Computed values

HSE06 gives AgBa2GaO4 in P4/mmm a calculated least direct gap of 3.17 eV.